1. Nb2Ga3 (#43): r2SCAN absorptive part of the interband relative permittivity at 3 eV 17, absorptive part of the interband relative permittivity at 5 eV 14
2. ScPtGa2 (#63): r2SCAN absorptive part of the interband relative permittivity at 3 eV 13, absorptive part of the interband relative permittivity at 5 eV 8.8
3. AgTeSe4 (#13): r²SCAN+rVV10 Ag-4d N(EF) per eV per Ag atom 0.14, Te-5s N(EF) per eV per Te atom 0.032, Te-5p N(EF) per eV per Te atom 0.45, Se-4p N(EF) per eV per Se atom 0.35
4. Fe7(HPO4)4(PO4)2 (#2): r²SCAN+U elastic modulus c24 -9.8 GPa, elastic modulus c25 1.2 GPa, elastic modulus c26 4.8 GPa, elastic modulus c34 -7.2 GPa, elastic modulus c35 -16.9 GPa, elastic modulus c36 -3.2 GPa
5. Sc4Zn3In (#166): r2SCAN avg. Bader charge (Sc) 1.42 e, avg. Bader charge (Zn) -1.38 e, avg. Bader charge (In) -1.54 e
6. Ta2CrRh (P4/mmm): r2SCAN ΔEf -0.25 eV/atom
7. Zr5Si3B (P63/mcm): r2SCAN calculated energy band gap 0.00 eV
8. YAu2Al (#166): r2SCAN Y 4d orbital occupancy per atom 2.1, DOS-weighted average of E − EF over occupied Y 4d states -2.90 eV, Au 5d orbital occupancy per atom 9.6, DOS-weighted average of E − EF over occupied Au 5d states -5.32 eV, Al 3p orbital occupancy per atom 2.5, DOS-weighted average of E − EF over occupied Al 3p states -3.40 eV